crystal  space group  functional  incompressibility [GPa]
tetragonal PbHfBa2O6  P4/mmm, #123  SevenNet-l3i5 (machine-learned potential)  126